DFT results

Formula  Space group  System  Theory  Remark  Result
Al3 Fe1 La1  Pm-3m, no. 221  -  r2SCAN  -  mean density of states in a window of roughly ±0.4 eV centred on EF 0.333 states/eV per atom
L12 Pt3Ag  Pm-3m, no. 221  -  LDA  -  mean density of states in a window of roughly ±0.4 eV centred on EF 0.923 states/eV per atom
Cu2 Ni2 Rh1 Ti1  Imm2, no. 44  periodic 1/1 multilayer  PBEsol  doubtful: the average over energy may be far from the value at the Fermi level itself, and can even change the other way  mean density of states in a window of roughly ±0.4 eV centred on EF 0.932 states/eV per atom
Ge2 Ta3 Ti3  R-3, no. 148  periodic 2/2 multilayer  SCAN+rVV10  -  mean density of states in a window of roughly ±0.4 eV centred on EF 1.130 states/eV per atom
Ni1 Rh1 Ta2  Pmm2, no. 25  periodic 1/1 multilayer  HSE06  -  mean density of states in a window of roughly ±0.4 eV centred on EF 0.612 states/eV per atom
Zr8Co2IrPt  P422  1 + 1 superlattice  vdW-DF2  -  mean density of states in a window of roughly ±0.4 eV centred on EF 1.226 states/eV per atom
Al1 Ir1 Ta3 Zr3  R32, no. 155  periodic 2/2 multilayer  HSE06  -  mean density of states in a window of roughly ±0.4 eV centred on EF 0.601 states/eV per atom
Pt3 Ru1 Zn1  P2/m, no. 10  periodic 1/1 multilayer  PBEsol  -  mean density of states in a window of roughly ±0.4 eV centred on EF 1.058 states/eV per atom
Co1 La1 P1 Si1  P4/nmm, no. 129  -  HISS  doubtful: the cells may be in different spin or electronic states, so their differences needn't come from the stated change  mean density of states in a window of roughly ±0.4 eV centred on EF 0.303 states/eV per atom; spin polarisation of the electronic states near the Fermi level 21.35 %; largest local magnetic moment (spin contribution) 0.846 μB
In2AlGaN2As2  Pc  2 + 2 superlattice  PBEsol  -  mean density of states in a window of roughly ±0.4 eV centred on EF 0.096 states/eV per atom
Cu3 Li2 Ni3  R-3m, no. 166  periodic 1/1 multilayer  LAK  -  mean density of states in a window of roughly ±0.4 eV centred on EF 0.727 states/eV per atom
Au1 In2  P63/mmc, no. 194  -  SOGGA  -  mean density of states in a window of roughly ±0.4 eV centred on EF 0.372 states/eV per atom
Ta2 W1  P4/mmm, no. 123  -  MS-B86bl  -  mean density of states in a window of roughly ±0.4 eV centred on EF 0.924 states/eV per atom
V1 W3  Immm, no. 71  -  rSCAN  -  mean density of states in a window of roughly ±0.4 eV centred on EF 0.437 states/eV per atom
As1 Mo1 P1  Pmc21, no. 26  periodic 1/1 multilayer  vdW-DF-C09  -  mean density of states in a window of roughly ±0.4 eV centred on EF 0.227 states/eV per atom
Ca1 Ge2 N2 Sr1  P4mm, no. 99  periodic 1/1 multilayer  HSE06  -  mean density of states in a window of roughly ±0.4 eV centred on EF 0.150 states/eV per atom; shear modulus (VRH average) 45.18 GPa; modulus of elasticity (Hill average) 113.7 GPa; highest Gamma-point phonon wavenumber of the calculated cell 759.6 cm⁻¹; Hill-averaged Poisson ratio 0.259; vL (polycrystal) 5.351 km s⁻¹
Ag1 Au1 Ti6  Pm-3, no. 200  periodic 1/1 multilayer  r2SCAN  -  mean density of states in a window of roughly ±0.4 eV centred on EF 1.080 states/eV per atom
Hf4WRu  P4/mmm  -  r2SCAN  -  mean density of states in a window of roughly ±0.4 eV centred on EF 1.184 states/eV per atom
Au2 Ba1 P2 Sr1  I-4m2, no. 119  periodic 1/1 multilayer  r2SCAN  -  mean density of states in a window of roughly ±0.4 eV centred on EF 0.219 states/eV per atom
TiCrMo2C2N2  P-3m1  2 + 2 superlattice  PBEsol  -  mean density of states in a window of roughly ±0.4 eV centred on EF 0.461 states/eV per atom; spin polarisation of the electronic states near the Fermi level -1.33 %; largest local magnetic moment (spin contribution) 0.385 μB
Li4Ag  I4/m  -  rSCAN  -  mean density of states in a window of roughly ±0.4 eV centred on EF 0.355 states/eV per atom
Mn1 Mo2 Ti1 V4  Pmmn, no. 59  periodic 2/2 multilayer  r2SCAN  -  mean density of states in a window of roughly ±0.4 eV centred on EF 1.020 states/eV per atom
ordered Ni3Si0.5Ge0.5  R-3m, no. 166  periodic 2/2 multilayer  r2SCAN  -  mean density of states in a window of roughly ±0.4 eV centred on EF 0.627 states/eV per atom
MnCr  P4/mmm  3 + 3 superlattice  PBEsol  -  mean density of states in a window of roughly ±0.4 eV centred on EF 1.305 states/eV per atom; spin polarisation of the electronic states near the Fermi level 31.11 %; largest local magnetic moment (spin contribution) 1.679 μB